Simulation summary

HSE06 gives Rhᵢ in Si (charge 0, spin 1/2, about C2v symmetry, nucleus: Si with 4 Si at 2.34 to 2.39 Å and 1 Rh at 2.50 Å, 2.5 Å from the atom with the most spin, mean of 2 alike) (remark: sensitive to the k-mesh; the isotropic part lacks core polarization) a smallest-magnitude principal value of the ²⁹Si hyperfine tensor of -1.18 MHz, a ²⁹Si principal hyperfine coupling constant (intermediate in magnitude) of -2.17 MHz and a largest-magnitude principal value of the ²⁹Si hyperfine tensor of -25.5 MHz.
HSE06 predicts that the (B_C + N_C) complex in 4H-SiC (4H polytype, charge +1, spin 1/2, on the hexagonal site of C and the quasi-cubic site of C, about C1 symmetry, nucleus: Si with 3 C at 1.89 to 1.90 Å and 1 B at 1.92 Å, 1.92 Å from the atom with the most spin) (remark: the isotropic part lacks core polarization) has a smallest-magnitude principal value of the ²⁹Si hyperfine tensor of 20.1 MHz, a ²⁹Si principal hyperfine coupling constant (intermediate in magnitude) of 20.3 MHz and a largest-magnitude principal value of the ²⁹Si hyperfine tensor of 20.9 MHz.